First-principles data

* PtAu₃(110) slab (No. 47), 11.6 Å film: r2SCAN+SOC work function 5.37 eV
* Zr3C2N, (10-10) film, about 8 Å thick ({211} on the underlying cubic axes), with O for the outermost C: HSE06 hybrid DFT work function 3.55 eV
* TaAu, (101) surface slab, about 12 Å thick ({111} on the underlying cubic axes), with V for the outermost Ta: HISS (remark: doubtful: the result may owe much to the strain of another method's geometry) work function 4.10 eV
* HfTiAg₂(110) slab (No. 99), 7.1 Å film: rev-vdW-DF2 work function 4.37 eV
* Rh₅Ni(110) slab (No. 123), 3.8 Å film: r2SCAN meta-GGA work function 5.20 eV
* HfZr₅N₅(100) slab (No. 12), 9.6 Å film: DFT (PBEsol) work function 2.99 eV
* Mg₄La₅Al(110) slab (No. 123), 5.5 Å film: HSE12s work function 2.94 eV
* Co₂Pt(110) slab (No. 139), 5.6 Å film: r2SCAN meta-GGA work function 4.93 eV